| Compound | System | Theory | Remark | Result |
|---|---|---|---|---|
| Ga substituting for Ta in amorphous Cu50Ta50 | mean over sites | PBEsol on r2SCAN geometries | not checked against measurements; a learned potential made the glass; only 2 sites gave a value | substitution energy relative to bulk Ga and bulk Ta -0.29 eV |
| one Pd atom filling a monovacancy 0.7 Å beneath the Ru(10-10) surface | - | RPBE on rescaled rev-vdW-DF2 geometries | the same calculation in rev-vdW-DF2 missed its lab check on pure metals | Pd_Ru defect formation energy with chemical potentials from solid Pd and solid Ru 0.07 eV; segregation energy ΔE_seg referenced to a like site 4.6 Å beneath the surface (negative values favour this site) -0.41 eV |
| single Nb_Ni substitutional defect in the first atomic layer of ferromagnetic Ni(100) | - | rev-vdW-DF2 | this method missed its lab check on pure metals | formation energy of substitutional Nb on the Ni site, referenced to solid Nb and ferromagnetic solid Ni -0.71 eV; segregation energy ΔE_seg referenced to a like site 5.2 Å beneath the surface (negative values favour this site) 0.08 eV |
| single Pd-for-Ti substitution in the top atomic plane of the Si/Ti-terminated C54-TiSi2(131) slab | axes a < b < c | BEEF-vdW on rescaled rev-vdW-DF2 geometries | the same calculation in rev-vdW-DF2 missed its lab check on pure metals | Pd_Ti defect formation energy with chemical potentials from solid Pd and solid Ti -0.42 eV; segregation energy ΔE_seg referenced to a like site 4.6 Å beneath the surface (negative values favour this site) -1.69 eV |
| Al substituted for one Ta atom 0.6 Å beneath the N-terminated (10-11) surface of ε-TaN | - | BEEF-vdW on rescaled rev-vdW-DF2 geometries | the same calculation in rev-vdW-DF2 missed its lab check on pure metals | Al_Ta defect formation energy with chemical potentials from solid Al and solid Ta 0.24 eV; segregation energy ΔE_seg referenced to a like site 3.7 Å beneath the surface (negative values favour this site) -1.50 eV |
| Ni_Sc in ScSi(010) (Sc termination, depth 2.6 Å) | axes c < a < b, Ni relaxes off the site | r2SCAN+rVV10 on rescaled rev-vdW-DF2 geometries | the same calculation in rev-vdW-DF2 missed its lab check on pure metals | substitution energy relative to bulk Sc and ferromagnetic bulk Ni 2.51 eV; segregation energy ΔE_seg referenced to a like site 4.8 Å beneath the surface (negative values favour this site) -0.06 eV |
| Si in place of one Ti atom 0.2 Å below the TiN(100) surface | - | RPBE on rescaled rev-vdW-DF2 geometries | the same calculation in rev-vdW-DF2 missed its lab check on pure metals | Si_Ti defect formation energy with chemical potentials from solid Si and solid Ti 3.48 eV |
| Pd substituting for Ru in amorphous Ru50Ti50 | mean over sites | DFT (r2SCAN) | not checked against measurements; a learned potential made the glass | substitution energy relative to bulk Pd and bulk Ru -0.13 eV |
| single Cu-for-Si substitution 3.4 Å under the mixed Si–Ti termination of TiSi(210) | axes b < c < a | r2SCAN+rVV10 on rescaled rev-vdW-DF2 geometries | the same calculation in rev-vdW-DF2 missed its lab check on pure metals | Cu_Si defect formation energy with chemical potentials from solid Cu and solid Si 1.41 eV; segregation energy ΔE_seg referenced to a like site 5.0 Å beneath the surface (negative values favour this site) 0.04 eV |
| Re substituting for Hf in amorphous Hf41Si11N48 | mean over sites | PBEsol on r2SCAN geometries | not checked against measurements; a learned potential made the glass | substitution energy relative to bulk Re and bulk Hf 3.85 eV |
| Pd substituting for Ti in amorphous Ti35Al15N50 | mean over sites | PBEsol on r2SCAN geometries | not checked against measurements; a learned potential made the glass | substitution energy relative to bulk Pd and bulk Ti 3.10 eV |
| substitutional Ti at a top-layer Si site of the Si-terminated ZrSi2(021) surface | axes c < a < b | RPBE on rescaled rev-vdW-DF2 geometries | the same calculation in rev-vdW-DF2 missed its lab check on pure metals; magnetic, but relaxed without spin | Ti_Si defect formation energy with chemical potentials from solid Ti and solid Si 1.54 eV; segregation energy ΔE_seg referenced to a like site 5.6 Å beneath the surface (negative values favour this site) 0.46 eV |
| substitutional Ga at a top-layer Al site of the Al-terminated NiAl(100) surface | - | r2SCAN+rVV10 on rescaled rev-vdW-DF2 geometries | the same calculation in rev-vdW-DF2 missed its lab check on pure metals; the clean slab may be magnetic | energy change on replacing one aluminum atom with gallium drawn from gaseous GaH3 less 3/2 H2, the removed atom going to solid aluminum -1.36 eV |
| single H-for-Co substitution 0.9 Å under the mixed Co–Si termination of CoSi(100) | H sits at the side of the vacancy, whose formation is included | BEEF-vdW on rescaled rev-vdW-DF2 geometries | the same calculation in rev-vdW-DF2 missed its lab check on pure metals; the clean slab may be magnetic | replacement energy of Co by H, with ½ H2(g) as the H source and ferromagnetic solid Co as the Co reservoir 1.27 eV |
| Hf in place of one Mo atom 3.0 Å below the Mo(100) surface | - | RPBE on rescaled rev-vdW-DF2 geometries | the same calculation in rev-vdW-DF2 missed its lab check on pure metals | Hf_Mo defect formation energy with chemical potentials from solid Hf and solid Mo -0.40 eV; segregation energy ΔE_seg referenced to a like site 4.6 Å beneath the surface (negative values favour this site) -0.40 eV |
| RuAl(110) slab with one Sc atom substituted at the Ru site 2.1 Å below its Al/Ru-terminated surface | - | RPBE on rescaled rev-vdW-DF2 geometries | the same calculation in rev-vdW-DF2 missed its lab check on pure metals | Sc_Ru defect formation energy with chemical potentials from solid Sc and solid Ru -0.42 eV; segregation energy ΔE_seg referenced to a like site 4.2 Å beneath the surface (negative values favour this site) -0.80 eV |
| H in place of one Si atom 3.1 Å below the Ni-terminated δ-Ni2Si(100) surface | axes b < a < c, H sits at the side of the vacancy, whose formation is included | RPBE on rescaled rev-vdW-DF2 geometries | the same calculation in rev-vdW-DF2 missed its lab check on pure metals; the clean slab may be magnetic | E_sub(H_Si), references ½ H2 gas and solid Si 2.30 eV |
| Mg substituted for one Si atom 0.6 Å below the Si-terminated hexagonal MoSi2(10-11) surface | - | RPBE on rescaled rev-vdW-DF2 geometries | the same calculation in rev-vdW-DF2 missed its lab check on pure metals | Mg_Si defect formation energy with chemical potentials from solid Mg and solid Si 0.07 eV; segregation energy ΔE_seg referenced to a like site 4.5 Å beneath the surface (negative values favour this site) -1.30 eV |
| Zr substituting for Ta in amorphous Ir45Ta55 | mean over sites | DFT (r2SCAN) | not checked against measurements; a learned potential made the glass; only 2 sites gave a value | substitution energy relative to bulk Zr and bulk Ta 0.42 eV |
| In substituting for Ni in amorphous Ni50Ta50 | mean over sites | RPBE on r2SCAN geometries | not checked against measurements; a learned potential made the glass; only 2 sites gave a value | substitution energy relative to bulk In and bulk Ni 1.61 eV |
| In substituting for Ta in amorphous Ta50C25N25 | mean over sites | DFT (r2SCAN) | not checked against measurements; a learned potential made the glass | substitution energy relative to bulk In and bulk Ta 3.15 eV |
| CoSi2(110) slab with one Nb atom substituted at the Si site 3.8 Å below its Co/Si-terminated surface | - | r2SCAN+rVV10 on rescaled rev-vdW-DF2 geometries | the same calculation in rev-vdW-DF2 missed its lab check on pure metals | Nb_Si defect formation energy with chemical potentials from solid Nb and solid Si 0.58 eV |
| one H atom filling a monovacancy 4.0 Å beneath the Rh(110) surface | H sits at the side of the vacancy, whose formation is included | BEEF-vdW on rescaled rev-vdW-DF2 geometries | the same calculation in rev-vdW-DF2 missed its lab check on pure metals | E_sub(H_Rh), references ½ H2 gas and solid Rh 1.65 eV; segregation energy ΔE_seg referenced to a like site 5.2 Å beneath the surface (negative values favour this site) -0.01 eV |
| Ta substituting for W in amorphous W36Si14N50 | mean over sites | RPBE on r2SCAN geometries | not checked against measurements; a learned potential made the glass | substitution energy relative to bulk Ta and bulk W -1.18 eV |
| Zr_Si in TaSi2(10-12) (Si termination, depth 0.4 Å) | - | RPBE on rescaled rev-vdW-DF2 geometries | the same calculation in rev-vdW-DF2 missed its lab check on pure metals | Zr_Si defect formation energy with chemical potentials from solid Zr and solid Si 0.55 eV; segregation energy ΔE_seg referenced to a like site 4.2 Å beneath the surface (negative values favour this site) -1.23 eV |
| Pd substituting for Ni in amorphous Ni50Ta50 | mean over sites | PBEsol on r2SCAN geometries | not checked against measurements; a learned potential made the glass; only 2 sites gave a value | substitution energy relative to bulk Pd and bulk Ni 0.17 eV |
| H-substituted Ti5Si3(0001) (one Si replaced in the terminating Si/Ti plane) | H sits at the side of the vacancy, whose formation is included | BEEF-vdW on rescaled rev-vdW-DF2 geometries | the same calculation in rev-vdW-DF2 missed its lab check on pure metals; not fully relaxed; metastable, as the impurity lies lower away from the site | E_sub(H_Si), references ½ H2 gas and solid Si 1.45 eV; segregation energy ΔE_seg referenced to a like site 5.1 Å beneath the surface (negative values favour this site) -1.65 eV |
| one Zr atom filling a single Pt vacancy 1.0 Å beneath the Si-terminated (011) facet of PtSi | axes b < a < c | r2SCAN+rVV10 on rescaled rev-vdW-DF2 geometries | the same calculation in rev-vdW-DF2 missed its lab check on pure metals | Zr_Pt defect formation energy with chemical potentials from solid Zr and solid Pt 0.39 eV; segregation energy ΔE_seg referenced to a like site 4.0 Å beneath the surface (negative values favour this site) -0.29 eV |
| substitutional H on the Rh site 0.8 Å below the Si-terminated (011) surface of MnP-type RhSi | axes b < a < c, H sits at the side of the vacancy, whose formation is included | BEEF-vdW on rescaled rev-vdW-DF2 geometries | the same calculation in rev-vdW-DF2 missed its lab check on pure metals; metastable, as the impurity lies lower away from the site | E_sub(H_Rh), references ½ H2 gas and solid Rh 2.42 eV; segregation energy ΔE_seg referenced to a like site 3.3 Å beneath the surface (negative values favour this site) -0.62 eV |
| Pd substituting for Ni in amorphous Ni50Zr50 | mean over sites | RPBE on r2SCAN geometries | not checked against measurements; a learned potential made the glass; only 2 sites gave a value | substitution energy relative to bulk Pd and bulk Ni -0.32 eV |
| IrAl(110) slab with one Rh atom substituted at the Ir site 0.3 Å below its Al/Ir-terminated surface | - | rev-vdW-DF2 | this method missed its lab check on pure metals | Rh_Ir defect formation energy with chemical potentials from solid Rh and solid Ir -0.29 eV; segregation energy ΔE_seg referenced to a like site 4.4 Å beneath the surface (negative values favour this site) -0.03 eV |
| Pt on Ti's site in amorphous TiB2 | mean over sites | DFT (r2SCAN) | not checked against measurements; a learned potential made the glass | substitution energy relative to bulk Pt and bulk Ti 1.66 eV |